Computed values

Ba2RuFeO6 in Fm-3m by AM05 -> DOS near EF (about ±0.2 eV) 0.672 states/eV per atom, spin polarisation of the electronic states near the Fermi level 59.28 %, maximum site-projected spin moment 3.617 μ_B